Simulation summary

[DFT-r2SCAN] La4Cu2O (I4/mmm), (100) surface, 4.9 Å film: surface energy = 0.84 J/m²
[DFT-PBEsol] SnSSe(001) surface (F-43m, #216), slab thickness = 10.6 Å: surface energy = 0.32 J/m²
[HISS] SrCuGe(11-20) surface (P6_3/mmc, #194), slab thickness = 8.3 Å (remark: doubtful: it includes the strain energy of another functional's geometry): surface energy = 0.98 J/m²
[PET-OMAD-S+D3(BJ) (machine-learned potential)] Al4PAsSb2 (P3m1), (11-20) surface, 4.1 Å film: surface energy = 0.80 J/m²
[HISS] LiTlHgTe2 (C2/m), (110) surface, 8.6 Å film (remark: doubtful: it includes the strain energy of another functional's geometry): surface energy = 0.24 J/m²
[DFT-r2SCAN] Mg4SeTe3(11-20) surface (R3m, #160), slab thickness = 8.9 Å: surface energy = 0.38 J/m²
[GAM] Bi3Se3O(0001) surface (P6_3/m, #176), slab thickness = 9.0 Å (remark: doubtful: it includes the strain energy of another functional's geometry): surface energy = 0.11 J/m²
[DFT-r2SCAN] Au2Cu8Si(100) surface (C2/m, #12), slab thickness = 6.3 Å: surface energy = 1.48 J/m²
[DFT-PBEsol] Y5AuTe4(001) surface (I4/m, #87), slab thickness = 12.1 Å: surface energy = 0.58 J/m²
[HSE03] Al2SiSe(110) surface (I-42d, #122), slab thickness = 8.0 Å (remark: doubtful: it includes the strain energy of another functional's geometry): surface energy = 0.74 J/m²
[DFT-HSE06] BaMgAu2Ga (I-4m2), (100) surface, 4.4 Å film (remark: doubtful: it includes the strain energy of another functional's geometry): surface energy = 0.72 J/m²
[DFT-r2SCAN] Al2PSb(010) surface (Pmc2_1, #26), slab thickness = 14.2 Å: surface energy = 0.65 J/m²